First-principles data

r2SCAN meta-GGA predicts that an O atom (bonded to 1 In and 3 Zn; 2.88 Å from the defect) at an O vacancy (charge +2; the missing O was bonded to 1 In and 3 Zn; nearest metals Zn at 2.0 Å, Zn at 2.2 Å, In at 2.4 Å, Zn at 2.7 Å and Zn at 3.3 Å) in amorphous In-Zn oxide (In:Zn = 1:2) (remark: such values missed their lab check; a learned potential made the glass; includes a lasting rearrangement of the glass) has a C_Q(¹⁷O) of -2.31 MHz and an asymmetry parameter of the nuclear quadrupole interaction of 0.30.